- Fe5B6 (Cmmm, orthorhombic): r²SCAN ΔH_f -0.19 eV atom⁻¹
- KHfTe2 (P-3m1, trigonal), NSP calculation: r2SCAN+rVV10 volume per atom 30.6 A^3/atom